DFT results

tetragonal InLa6Sn in P4/mmm, tetragonal by r²SCAN => interband ε2 (3 eV) 10, interband ε2 (5 eV) 6.3
Ni2P2O7 in C2/m by r2SCAN+U => distance to the next valence band of its spin 0.00 eV
LaCoPdAs2 in P4/nmm by r²SCAN => mean interband ε2 from 800 to 2500 nm 24
monoclinic Br4CoCsNa in P21/m, monoclinic by r2SCAN+U+rVV10 shifted to the HSE06 gap => refractive index at 589 nm (along b) 1.76, refractive index at 589 nm (at 4° from a) 1.76, refractive index at 589 nm (nearly perpendicular to the ab plane) 1.78
monoclinic CsF9Ti3 in C2/m, monoclinic by r2SCAN+U => formation energy -3.55 eV/atom
triclinic Ca3Co3N5 in P-1, triclinic by r²SCAN => volume 12.8 Å³/atom
Sr8MgPt2 in C2/m by r²SCAN => mean Bader charge (Sr) 0.97 e, mean Bader charge (Mg) -2.16 e, mean Bader charge (Pt) -2.82 e
monoclinic AgF4Li2 in C2/c, monoclinic by r2SCAN shifted to the HSE06 gap => onset of direct absorption at 1 per μm 3.15 eV, calculated onset above band gap 0.04 eV, onset of direct absorption at 10 per μm 3.15 eV, direct absorption at 589 nm 0.00 per μm, efficiency of an ideal solar cell 0.5 μm thick by direct absorption 0.8 %
CrVO4-type InPO4 in Cmcm by HSE06 => calculated band gap 4.46 eV; vs measured: band gap 4.5 eV (orthorhombic)
triclinic Cl8Cu2KTc in P-1, triclinic by r2SCAN+U+rVV10 => field gradient Vzz (K) -1.94 ×10²¹ V/m², field gradient's asymmetry (K) 0.20, quadrupole coupling size (K) 2.82 MHz, highest NQR line (K) 1.42 MHz, field gradient Vzz (Cu) -6.74 ×10²¹ V/m², field gradient's asymmetry (Cu) 0.50
cubic AlCaYZn in F-43m, cubic by r²SCAN => interband ε2 (3 eV) 12, interband ε2 (5 eV) 5.9
triclinic F5SVZn in P-1, triclinic by r2SCAN+U => nearest neighbours (V–F) 1.83 Å, nearest neighbours (Zn–F) 1.96 Å, nearest neighbours (S–S) 1.99 Å
trigonal Au2PdTe6 in P-31m, trigonal by r2SCAN+rVV10 => formation energy -0.16 eV/atom
triclinic Ag2F6NiPd in P-1, triclinic by r2SCAN+U => formation energy -1.57 eV/atom
tetragonal MnNaSb in P4/nmm, tetragonal by r²SCAN => sizes of spin moments (with spin-orbit coupling, Mn) 4.16 μB
orthorhombic Ce2S5Th in Pnma, orthorhombic by r²SCAN => electrons per atom (filled shells, S 3p) 4.6, band centre from the valence band top (filled shells, S 3p) -2.99 eV